First-principles data

| Crystal | Symmetry | Case | Functional | Conduction band minimum below the vacuum level [eV] | experimental value |
|---|---|---|---|---|---|
| MgCN2 | - | (11-20) film, about 8 Å thick, with Ba for the outermost Mg | DFT (LDA) | 1.08 | - |
| (110) Al3PAsSb surface | C222_1 | d_slab = 11.0 Å | HSEsol | 3.95 | - |
| MgHg2Se3 | Imm2 | (100) surface, 10.8 Å film | r2SCAN+D3(BJ) | 4.51 | - |
| (100) CdSe surface | Pmmn | d_slab = 4.3 Å | DFT-PBEsol | 3.93 | CdSe (wurtzite, P63mc): electron affinity 4.95 eV (300 K) |
| (11-20) Cs3RbK2Sb2 surface | P3m1 | d_slab = 6.1 Å | DFT-PBEsol | 1.72 | - |
| (11-20) ScAgTe2 surface | R3m | d_slab = 6.3 Å | HISS+SOC | 3.94 | - |
| Bi2Sb2S3Te3 | Pm | two-dimensional crystal, 1 ML | TASK | 4.01 | - |
| (010) HPbOI surface | Pnma | d_slab = 6.3 Å | vdW-DF-C09 | 2.58 | - |